DFT results

When wurtzite AlN with In on 8.33% of the cation sites ((0001) film at +2% biaxial strain, one quasi-random Al44In4N48 cell) is calculated with r2SCAN+rVV10, the cell volume normalised by the number of cation sites is 22.08 Å^3, the ratio of the c to the a lattice parameter is 1.554, the average internal structural parameter u is 0.3869 and the σin-plane, mean (+ tensile, − compressive) is 8.5 GPa.
When interstitial Mn in β-Si3N4 (space group P63/m) is calculated with r2SCAN with HSE06 band edges (remark: a lower state may be missing; such peaks were too low in GaN), the luminescence peak if a centre of charge +2 captures an electron radiatively is 2.43 eV.
When adsorbed cyclo[CH2CH2CH2CH2CH2CH2] on the Si-terminated Mo5Si3(110) surface is calculated with optB88-vdW//rev-vdW-DF2 (remark: the same calculation in rev-vdW-DF2 missed its lab check), the ΔE_ads (negative for stable adsorption) is -0.61 eV and the formation energy with CH4(g) and H2(g) as reference states is 3.22 eV.
We ran HSE06-D3(BJ)//r2SCAN+rVV10 on the reaction Ge (adatom) + Si (top layer) → Ge (top layer) + Si (adatom) (an adatom's exchange into the top layer) on clean silicon (001) 2×1 surface under an equibiaxial in-plane strain of +1.5% (in-plane supercell area 2.44 nm²) (remark: not checked against measurements; a bare dimer is flat rather than buckled in some state; a spin crossing wasn't calculated; its electronic state is in doubt; on this stretched face a flat dimer may be lower) and found that its Ea (relative to an intermediate) is 1.42 eV, its backward reaction barrier is 1.06 eV and its energetic span of the reaction path (largest rise from any state to a later one) is 1.42 eV.